Simulation summary

Q: What does TASK give for CsKCd2Sb2 [P-3m1]?
A: The hole eff. mass (directional harmonic avg.) is 0.108 m_e.

Q: What does r2SCAN give for NbPtGe [P2$_{1}$/m]?
A: The shortest interatomic distance d$_{min}$ is 2.406 Å.

Task: estimate the r2SCAN result for the (010) surface of FeAuSb4 [P21/c] (12.8 Å film).
Answer: magnetic moment per atom 0.15 μ_B/atom

Task: estimate the PBEsol result for LaYAl$_{2}$O$_{6}$ [Imm2] (remark: doubtful).
Answer: hole eff. mass (directional harmonic avg.) 1.020 m_e

Q: What does GAM give for an Ag-for-Si substitution in β-Y$_{2}$Si$_{2}$O$_{7}$ (1 in 6)?
A: The total spin moment per cell is 1 Bohr magnetons and the highest spin magnetic moment among all atomic sites is 0.314 Bohr magnetons.

Q: What does r2SCAN give for neutral antisite I on the vanadium sublattice in a sheet of MgVI$_{4}$ (36-atom cell)?
A: The ionization potential is 5.42 eV.

Q: What does r2SCAN give for ScZnIn [P$\bar{6}$2m]?
A: The formation energy is -0.42 eV per atom.

Q: What does r2SCAN-L give for rocksalt PbSe [Fm$\bar{3}$m]?
A: The calculated largest gap near E$_{F}$ is 0.673 eV and the calculated gap between the highest occupied and lowest unoccupied levels is 0.673 eV.
Experiment gives it a band gap of 0.27 eV (halite).